DFT results

GGA-PBEsol run on Pd3Cu2In2 in R-3m, -1% biaxial strain in the (0001) plane finished: average volume per atom = 15.2 A^3/atom